r2SCAN+rVV10 run on amorphous SiO2 with 4.1 OH/nm², band of the Mo-Cl stretch of Cl bonded to Mo (one mode per cell) at the reacting site after the step O-H* + (O)2MoCl3* → (O)3MoCl2* + HCl (earlier: MoCl5 binds at O-H and loses Cl as HCl, then the grafted group loses Cl as HCl to another O-H), 1.5 nm² cell (remark: such values missed their lab check in r2SCAN+rVV10; one small patch, and a learned potential made the glass; the product may have lower forms; less sure, as it couples to atoms that were held) finished: harmonic wavenumber = 427 cm-1, harmonic wavenumber with D in place of H = 436 cm-1